First-principles data

- non-crystalline In-Zn oxide of metal composition In:Zn = 2:1, O atom (of a hydroxyl; neighbours In at 2.25 Å (which has 5 O), In at 2.29 Å (6 O), In at 2.32 Å (6 O); H at 0.971 Å; 0.97 Å from the defect) at interstitial H (charge +1; as a hydroxyl; nearest metals Zn at 2.4 Å, In at 2.6 Å, Zn at 2.8 Å, In at 2.9 Å and In at 2.9 Å): HSE06 ΔSCF on r2SCAN geometries (remark: a learned potential made the glass; without the cell's charged background, about 0.2 eV higher per unit of positive charge) core-level O 1s binding-energy shift (relative to its element's mean in the defect-free film) 1.50 eV
- W(110) (clean surface), O atom (in OH; bonded to H, and to 2 W of the surface; donating an H bond to O) of reacted BuPO3H2 (split into C4H10O2P (on W) and OH (on W)), coverage 0.67 per nm²: r2SCAN ΔSCF on r2SCAN+rVV10 geometries (remark: not checked against measurements; other products may be lower) core-level O 1s binding-energy shift (relative to O bonded to H and P in gaseous BuPO3H2, after adding the adsorbate-free surface's work function) -3.19 eV, initial-state part of the O 1s shift (relative to O bonded to H and P in gaseous BuPO3H2, after adding the adsorbate-free surface's work function) 0.68 eV, final-state (screening) part of the O 1s shift (relative to O bonded to H and P in gaseous BuPO3H2, after adding the adsorbate-free surface's work function) -3.87 eV
- Al2O3/Al0.25Ga0.75N(0001) interface, O atom (bonded to 4 Al at 1.89 to 2.03 Å; 2.3 Å from the defect's centre; 3.1 Å into the amorphous Al2O3 from the interface at the N face (000-1) of Al0.25Ga0.75N) at an O vacancy (charge +2; 1.7 Å into the amorphous Al2O3 from the interface at the N face (000-1) of Al0.25Ga0.75N) in a stack: PBEsol ΔSCF on HSE06 geometries (remark: atoms' shifts narrowly missed their lab check; one small model of the interface; the glass has partly ordered; includes a wider rearrangement of the stack) core-level O 1s binding-energy shift (relative to the mean line inside the amorphous Al2O3 without the defect) 2.29 eV, initial-state part of the O 1s shift (relative to the mean line inside the amorphous Al2O3 without the defect) 2.56 eV, final-state (screening) part of the O 1s shift (relative to the mean line inside the amorphous Al2O3 without the defect) -0.27 eV
- hexagonal La2O3(0001) hydroxylated to 10.0 OH groups/nm², surface O atom (bonded to H and 2 La, and to Zr of the adsorbate; level with the adsorbate-free surface's top heavy atom) beside the adsorbed product of the step O-H* + O-Zr(NMe2)3* → (O)2Zr(NMe2)2* + HNMe2 (earlier: Zr(NMe2)4 binds at O-H and loses NMe2 as HNMe2), coverage 0.83 per nm²: PBEsol ΔSCF on r2SCAN+rVV10 geometries (remark: its lab check passed, but had no case like this; one of several forms of this termination; the surface is metastable, as it has a lower form; the substrate's O line converged slowly; the product may have lower forms; a little less sure, as it converged slowly) core-level O 1s binding-energy shift (relative to the substrate's own line) 2.43 eV